Computed values

Crystal & System & Theory & Remark & Result \\
\hline
bare, unpassivated (001) surface of the monoclinic polymorph of HfO$_{2}$ & surface Hf atom (bonded to 6 O, and to Cl of the adsorbate; 1.2 Å below the adsorbate-free surface's top heavy atom) beside intact adsorbed BCl3, 0.95 nm⁻² coverage & PBEsol ΔSCF on r2SCAN+rVV10 geometries & its lab check passed, but had no case like this; the surface is metastable, as it has a lower form; at best metastable, as a reacted form is lower; a bond of the surface opens; less sure for a transition metal in a compound & ΔE$_{B}$(Hf 4f7/2) relative to the substrate line 0.27 eV \\
OH-terminated amorphous Ta$_{2}$O$_{5}$ (4.7 OH nm⁻²) & Hf atom (in C7H12HfNO; bonded to N, O and 5 C, and to 2 O of the surface) of the adsorbed product of the step O-Hf(C5H5)(NMe2)2* + H2O → O-Hf(C5H5)(NMe2)(OH)* + HNMe2 (earlier: HfCp(NMe2)3 binds at O-H and loses NMe2 as HNMe2), 0.79 nm⁻² coverage & PBEsol ΔSCF on r2SCAN+rVV10 geometries & not checked against measurements; one small patch, and a learned potential made the glass; the surface is metastable, as it has a lower form; the product may have lower forms; less sure for a transition metal in a compound & shift in Hf 4f7/2 binding energy from that of Hf bound to 3 N and 5 C in tris(dimethylamido)cyclopentadienylhafnium vapour 0.60 eV \\
hydroxylated monoclinic ZrO2(001), with 7.5 bridging OH per nm² & Hf atom (in Cl2HHfO; bonded to O and 2 Cl, and to 3 O of the surface) of the adsorbed product of the step O-HfCl3* + H2O → O-HfCl2(OH)* + HCl (earlier: HfCl4 binds at O-H and loses Cl as HCl), coverage 0.93 per nm² & HSE06 ΔSCF on r2SCAN+rVV10 geometries & not checked against measurements; the product may have lower forms; less sure for a transition metal in a compound & ΔBE(Hf 4f7/2) vs. gas-phase HfCl$_{4}$ (reference Hf bonded to 4 Cl) -2.48 eV \\